{"compound": "alpha-alumina", "space_group": "R-3c", "system": "H interstitial neighboring an Al vacancy defect, ground-state structure at each charge state q", "method": "DD-r2SCAN", "remark": "the spin is unsure; the supercell may bias an open shell's anisotropy; not checked against measurements", "lowest principal value of the elastic dipole (positive if it expands the crystal) (charge 0) [eV]": 1.4, "middle principal value of the elastic dipole (positive if it expands the crystal) (charge 0) [eV]": 6.1, "highest principal value of the elastic dipole (positive if it expands the crystal) (charge 0) [eV]": 10.3}
{"compound": "single-layer WS2 stacked on polar single-layer CuInP2Se6", "system": "2×2 on 1×1 cells, the polar layer strained to fit", "method": "r2SCAN+rVV10", "remark": "not checked against measurements", "biaxial strain of the CuInP2Se6 layer [%]": -1.08, "magnitude of the electrostatic potential step across a lone CuInP2Se6 layer on this lattice [V]": 0.376, "biaxial strain of the WS2 layer [%]": 0.00}
{"compound": "β-silicon nitride", "space_group": "P63/m", "system": "substitutional Au on the Si site, total magnetization (μB): 2 for q = +1, 1 for q = 0", "method": "HISS", "remark": "the spin is unsure", "mass-weighted displacement ΔQ between the charge states (+1/0) [amu^½ Å]": 0.95, "largest displacement of an atom between the charge states (+1/0) [Å]": 0.09}
{"compound": "gaseous GeMe2(NH2)2", "system": "name: diaminodimethylgermane", "method": "ωB97M-V without VV10//ωB97X-D3(BJ)", "dipole moment [D]": 1.10}
{"compound": "GaAs(110) surface carrying 1.5 adsorbed chlorine atoms per nm², with no adsorbates beforehand", "system": "in-plane supercell area: 1.35 nm2", "method": "HSE06//r2SCAN+rVV10", "remark": "r2SCAN+rVV10 missed its lab check on level shifts", "highest occupied level of the slab (relative to vacuum) [eV]": -5.77, "lowest unoccupied level of the slab (relative to vacuum) [eV]": -4.28}
{"compound": "α-quartz SiO2", "space_group": "P3221", "system": "interstitial H, in its lowest form at each charge", "method": "HSE06 hybrid DFT", "remark": "not checked against measurements", "transition level above valence band (+1/-1) [eV]": 5.06}
{"compound": "periodic (001) heterostructure of rutile-structured TiO2 and SiO2", "system": "(m, n) = (2, 2) cation layers, stress σ = 0, SG P-421m, ideal rutile basis, a ≤ b", "method": "PBEsol on r2SCAN+rVV10 geometries", "remark": "this method missed its lab check", "optical permittivity along a": 5.66, "optical permittivity along b": 5.66, "optical permittivity along c": 6.32}
{"compound": "rutile cell of 8 TiO2 formula units with 2 Ti replaced with Y and 1 O atom removed", "system": "RuO2-clamped (101) epitaxial film, most stable arrangement identified, space group P1, ideal rutile axis convention, fixed-strain monodomain values at 0 K", "method": "DFT (PBEsol)", "remark": "the same calculation in r2SCAN+rVV10 missed its lab check; the rutile cell is partly reconstructed; the cell is polar, so this may be a frozen ferroelectric's response; undoped rutile TiO2 comes out much too soft", "mean static permittivity": 41.0, "static permittivity normal to the film": 49.0, "static permittivity along a": 31.7, "static permittivity along b": 31.7, "static permittivity along c": 59.6}